Calculated properties

hexagonal Y2O3 (P-3m1, #164), Sc at the Y position, 1 out of 18 | PBE | lattice constant a 3.658 Å | lattice parameter c 5.903 Å | avg. dopant–NN distance (7 neighbors) 2.386 Å | ΔV_atom/V_atom -0.606 %